r2SCAN meta-GGA run on Li6Al2Sn (space group P-3m1, No. 164) finished: density ρ = 2.33 g/cm^3, energy above the lowest-energy combination of other phases = 2 meV per atom, cohesive energy (E_coh) = 2.52 eV/atom, N(EF) = 0.20 per eV per atom
r2SCAN meta-GGA run on CaAuAs (space group P-62m) finished: E_f = -0.93 eV/atom